DFT results

According to MS-PBEl, ordered In0.2Ga0.8As0.4Sb0.6 (R3m) (+0.75% uniaxial deformation along [0001]) has a D(E) averaged from about 0.2 eV below to about 0.2 eV above EF of 0.027 states/eV per atom. According to SOGGA11, Ti4GaGeN2 (P-6m2) has a D(E) averaged from about 0.2 eV below to about 0.2 eV above EF of 0.546 states/eV per atom. According to WC, AlB2-type magnesium diboride (P6/mmm) (+4.5% shear deformation between [1-100] and [11-20]) has a D(E) averaged from about 0.2 eV below to about 0.2 eV above EF of 0.232 states/eV per atom, a mean carrier speed at the Fermi energy of 8.406 10⁵ m/s, a strain energy Es of 10.77 meV atom⁻¹ and a shear stress σs of 7.790 GPa. At the PBEsol level, NbWCuAl3 (R3m) shows a D(E) averaged from about 0.2 eV below to about 0.2 eV above EF of 0.290 states/eV per atom, a G_VRH of 125.5 GPa, a VRH-averaged elastic modulus E of 305.5 GPa, a C11 of 333.9 GPa, a C12 of 91.18 GPa and a C13 of 93.71 GPa. According to HSE06, CaGe2Zn2 (I4/mmm) has a D(E) averaged from about 0.2 eV below to about 0.2 eV above EF of 0.167 states/eV per atom. According to SCAN+rVV10, Ta2AlC MAX phase ((10-10)-plane biaxial strain: +2.4%) has a D(E) averaged from about 0.2 eV below to about 0.2 eV above EF of 0.318 states/eV per atom, a strain energy Es of 18.47 meV atom⁻¹ and an avg. in-plane stress (+ = tension) of 8.568 GPa. According to PBEsol, V3Mo3N4 (P4mm) has a D(E) averaged from about 0.2 eV below to about 0.2 eV above EF of 0.450 states/eV per atom. According to HSE06, MgNdCo2P2 (P-3m1) has a D(E) averaged from about 0.2 eV below to about 0.2 eV above EF of 0.336 states/eV per atom, a spin polarization around the Fermi energy of -6.57 % and a maximum local spin moment of 2.891 μ_B. At the BLYP level, WIr3 (Pm-3m) shows a D(E) averaged from about 0.2 eV below to about 0.2 eV above EF of 0.801 states/eV per atom and a mean carrier speed at the Fermi energy of 4.196 10⁵ m/s. At the LDA level, Y2Co2Te (P-6m2) shows a D(E) averaged from about 0.2 eV below to about 0.2 eV above EF of 0.850 states/eV per atom, a spin polarization around the Fermi energy of -42.52 % and a maximum local spin moment of 0.302 μ_B. According to PBEsol, La2AlTe (P4/mmm) (in the La2GaTe lattice) has a D(E) averaged from about 0.2 eV below to about 0.2 eV above EF of 0.780 states/eV per atom, a mean carrier speed at the Fermi energy of 3.141 10⁵ m/s, a directionally averaged bare plasma frequency of 3.202 eV, an ab-plane unscreened plasma frequency of 3.022 eV, an unscreened plasma frequency along c of 3.535 eV and an orientationally averaged ρλ figure of merit of 20.36 10⁻¹⁶ Ω m². At the r2SCAN level, dihafnium sulfide (P63/mmc) ((10-10)-plane biaxial strain: -2.4%) shows a D(E) averaged from about 0.2 eV below to about 0.2 eV above EF of 0.335 states/eV per atom, a strain energy Es of 18.17 meV atom⁻¹ and an avg. in-plane stress (+ = tension) of -6.385 GPa. At the WC level, dimanganese nitride (P63/mmc) (at 4 GPa) shows a D(E) averaged from about 0.2 eV below to about 0.2 eV above EF of 0.838 states/eV per atom. At the HSE06 level, BaMgPd2In2 (P-3m1) shows a D(E) averaged from about 0.2 eV below to about 0.2 eV above EF of 0.453 states/eV per atom. At the TM level, Cu2In2SnSb (P-4m2) shows a D(E) averaged from about 0.2 eV below to about 0.2 eV above EF of 0.331 states/eV per atom. According to rSCAN, AgCu (Pm-3m) has a D(E) averaged from about 0.2 eV below to about 0.2 eV above EF of 0.280 states/eV per atom and a mean carrier speed at the Fermi energy of 13.04 10⁵ m/s. According to PBEsol, ZnCuTeF (P4/nmm) has a D(E) averaged from about 0.2 eV below to about 0.2 eV above EF of 0.303 states/eV per atom, a C11 of 97.83 GPa, a C12 of 69.91 GPa, a C13 of 48.81 GPa, a C33 of 96.47 GPa and a C44 of -7.54 GPa. According to optB88-vdW, WIrTiAl (F-43m) has a D(E) averaged from about 0.2 eV below to about 0.2 eV above EF of 1.291 states/eV per atom, a mean carrier speed at the Fermi energy of 2.929 10⁵ m/s, a spin polarization around the Fermi energy of -4.09 % and a maximum local spin moment of 0.233 μ_B. At the MS-PBEl level, Mg3Sc3Rh2 (P-62m) shows a D(E) averaged from about 0.2 eV below to about 0.2 eV above EF of 0.645 states/eV per atom. According to LDA, nickel monosilicide (P4/nmm) has a D(E) averaged from about 0.2 eV below to about 0.2 eV above EF of 0.281 states/eV per atom and a mean carrier speed at the Fermi energy of 5.947 10⁵ m/s. According to PBEsol, WIr (P4/mmm) has a D(E) averaged from about 0.2 eV below to about 0.2 eV above EF of 0.451 states/eV per atom, a mean carrier speed at the Fermi energy of 7.605 10⁵ m/s, a G_VRH of 209.4 GPa, a VRH-averaged elastic modulus E of 528.0 GPa, a C11 of 742.5 GPa and a C12 of 109.0 GPa. According to LDA, TiFeCoIn (F-43m) has a D(E) averaged from about 0.2 eV below to about 0.2 eV above EF of 0.286 states/eV per atom, a mean carrier speed at the Fermi energy of 2.305 10⁵ m/s, a G_VRH of 96.90 GPa, a VRH-averaged elastic modulus E of 251.5 GPa, a C11 of 322.1 GPa and a C12 of 149.7 GPa. At the LDA level, Au2AgIn (I4/mmm) shows a D(E) averaged from about 0.2 eV below to about 0.2 eV above EF of 0.314 states/eV per atom and a mean carrier speed at the Fermi energy of 11.97 10⁵ m/s. At the HISS level, PtAu (P4/nmm) shows a D(E) averaged from about 0.2 eV below to about 0.2 eV above EF of 0.440 states/eV per atom and a mean carrier speed at the Fermi energy of 8.100 10⁵ m/s.